First-principles data

Ti2N in P42/mnm, B migration by the interstitial mechanism by PBEsol on rescaled r2SCAN geometries (remark: not checked against measurements) → [001] migration barrier ΔE_mig without zero-point vibrational energy (ZPVE) 0.56 eV, diffusion barrier along [001] with r2SCAN zero-point correction 0.53 eV